Formula, Case, Theory, Remark, NQCC C_Q for ¹⁷O [MHz], η_Q
amorphous InGaZnO4 (a-InGaZnO4), "O atom (bonded to 2 In and 2 Ga; 3.82 Å from the defect) at interstitial H (charge +1; as a hydroxyl; nearest metals Zn at 2.2 Å, Zn at 2.4 Å, In at 2.5 Å, Ga at 2.7 Å and Ga at 2.8 Å)", r2SCAN, such values missed their lab check; a learned potential made the glass, 1.66, 0.22